DFT results

| compound | symmetry | theory | net magnetic moment μ [μB per atom] |
|---|---|---|---|
| La2Sc4Ge3O2 | I4/mmm | r2SCAN | 0.14 |
| Li3CaFeN3 | R-3 | r2SCAN | 0.38 |